According to HSEsol, a (001)-oriented surface of CuScSSe in C2/m, No. 12 (11.7-Å-thick slab) has a calculated minimum direct band gap of 1.979 eV.